wurtzite gallium nitride, gallium-vacancy-assisted migration of gallium-site tin, charge state -2 by HSE06 (remark: this method missed its lab check) → migration barrier (within the (0 0 1) plane) 2.43 eV
θ-alumina, iron interstitial migration, charge state +3, unpaired electrons: 5 by r2SCAN (remark: this method missed its lab check) → migration barrier (along [0 1 0]) 0.63 eV
monoclinic hafnium oxide (P21/c), nickel interstitial migration, charge state 0 by HSE06 → migration barrier (within the (1 0 0) plane) 1.85 eV
hexagonal lanthanum oxide, magnesium interstitial migration, charge state +2 by HSE06 (remark: The lowest form's or the saddle's largest moves, in the smaller cell and then in HSE06, add up to over 0.8 Å, so HSE06's value is less sure; this method missed its lab check) → migration barrier (within the (0 0 1) plane) 0.65 eV